Within PBEsol, a W_Ta center in rhombohedral Li2TaNbO6 (space group R3, #146) (1 of 4 replaced) is found to have an energy of substitution of 3.20 eV.
Ga substituting for C in CaCN2 (space group R-3m) (1 in 8) was studied in LDA (remark: doubtful: it includes the strain energy of another functional's geometry), where its energy of substitution equals 4.14 eV.
An As_Se center (next to 3 W) in hexagonal MoWSe4 (space group P-6m2, #187) (1 of 16 replaced) was studied in r2SCAN+D3(BJ), where its energy of substitution equals 1.59 eV.
Within PBEsol, a F_O center (site 4 of 4) in tetragonal Re3MoO12 (space group P4/mmm, #123) (1 of 24 replaced) is found to have an energy of substitution of -0.87 eV.
Within PBEsol, a Sb_Zn center in rhombohedral HgZnS2 (space group R3m, #160) (1 of 7 replaced) is found to have an energy of substitution of 2.52 eV.
Within PBEsol, Mn substituting for Ru in RuB2 (space group Pmmn) (1 in 8) is found to have an energy of substitution of -0.42 eV.
Within PBEsol, Cu substituting for Ca in Li3CaMnN3 (space group R-3) (1 in 4) (remark: doubtful: it includes the strain energy of another functional's geometry) is found to have an energy of substitution of 4.01 eV.
An As_S center in rhombohedral Cd2SSe (space group R-3m, #166) (1 of 7 replaced) was studied in PBE+D3(BJ) (remark: doubtful: it includes the strain energy of another functional's geometry), where its energy of substitution equals 2.01 eV.
A Bi-on-Ir substitution (site 1 of 2) in WIr3O8 (tungsten iridium oxide) (space group Immm) (sublattice concentration 1/6) was studied in PBE, where its energy of substitution equals -0.46 eV.
Within MACE-MPA-0 (machine-learned potential), a Ti_Cr center in a sheet of CrCl3 (1 of 8 replaced) is found to have an energy of substitution of -1.78 eV.
Within SCAN, a Zn_Al center (site 3 of 3) in monoclinic BaSrAl8 (space group C2/m, #12) (1 of 24 replaced) (remark: doubtful: it includes the strain energy of another functional's geometry) is found to have an energy of substitution of -0.19 eV.
Within r2SCAN, a Hf_In center in tetragonal InGa2AsSb2 (space group I-4m2, #119) (1 of 5 replaced) (remark: doubtful) is found to have an energy of substitution of 1.00 eV.
Within PBE, a Sr_Li center in orthorhombic LiZnSb (space group Pmmn, #59) (doped at 1 in 8, biaxially strained by +0.5% in the (100) plane) is found to have an energy of substitution of -0.38 eV.
Ni substituting for Ga in AlGa3P4 (space group P-43m) (1 in 12) was studied in MACE-MPA-0 (machine-learned potential), where its energy of substitution equals 0.68 eV.
Within LDA, an As_S center in hexagonal WSTe (space group P-6m2, #187) (1 of 8 replaced) (remark: doubtful: it includes the strain energy of another functional's geometry) is found to have an energy of substitution of 1.56 eV.
Ge substituting for P (site 1 of 4) in Al5P4As (space group R3m) (1 in 12) was studied in PBE (remark: doubtful), where its energy of substitution equals 2.34 eV.
A Se_S center in cubic Tl3VS4 (space group I-43m, #217) (1 of 16 replaced) was studied in MACE-MPA-0 (machine-learned potential), where its energy of substitution equals 0.12 eV.
Within SevenNet-l3i5 (machine-learned potential), a Sn_Ti center in trigonal Hf2TiCN2 (space group P-3m1, #164) (1 of 4 replaced) is found to have an energy of substitution of 5.20 eV.
Within PBE, Ga substituting for Hg in a sheet of HgSO4 (1 in 4) is found to have an energy of substitution of -2.49 eV.
A C_N center in cubic Ge3N4 (space group I-43d, #220) (1 of 16 replaced) was studied in PBEsol, where its energy of substitution equals 2.50 eV.
A Li_Zn center (site 3 of 4) in trigonal CdZn2O3 (space group P3m1, #156) (1 of 12 replaced) was studied in PBE, where its energy of substitution equals 0.56 eV.
A Mg_Tl center in cubic LiCa2Tl (space group Fm-3m, #225) (1 of 8 replaced) was studied in PBE (remark: doubtful: it includes the strain energy of another functional's geometry), where its energy of substitution equals 0.97 eV.
C substituting for N (next to 6 Nb) in TaNb3N4 (space group Cm) (1 in 12) was studied in r2SCAN, where its energy of substitution equals 1.94 eV.
A Ge_Si center (6-fold site) in spinel Si3N4 (1 of 12 replaced) was studied in AM05 (remark: doubtful: it includes the strain energy of another functional's geometry), where its energy of substitution equals 2.93 eV.
Within r2SCAN, a Sc_Ti center in B1 TiC (1 of 16 replaced) is found to have an energy of substitution of 1.33 eV.
Within PET-OMAD-S (machine-learned potential), a Ga_In center in zinc-blende InP (space group F-43m, #216) (1 of 16 replaced) is found to have an energy of substitution of -0.28 eV.
Within PBE+D3(BJ), a Sc_Hf center in monoclinic HfSnS4 (space group P2/m, #10) (biaxially strained by +1.5% in (100) (hexagonal {0001}), doped at 1 in 4) is found to have an energy of substitution of 0.44 eV.
Ge substituting for Al in CuAu-ordered InAlAs2 (space group P-4m2) (under +3% of biaxial strain in the (001) plane, 1 in 8) was studied in MACE-MPA-0 (machine-learned potential), where its energy of substitution equals 1.35 eV.
Within PBE, a Sn_Ta center in bcc Ta (1 of 32 replaced) is found to have an energy of substitution of 0.05 eV.
Within r2SCAN, a Cd_Sc center (6-fold site) in monoclinic ScGaO3 (space group Cm, #8) (1 of 6 replaced) is found to have an energy of substitution of 7.88 eV.
Within PET-OMat-S (machine-learned potential), a W_Hf center in tetragonal HfZr2CN2 (space group I4mm, #107) (1 of 5 replaced) is found to have an energy of substitution of 3.47 eV.
A Sc_In center in rhombohedral InGa3O6 (space group R3, #146) (1 of 4 replaced) was studied in PBEsol, where its energy of substitution equals -4.86 eV.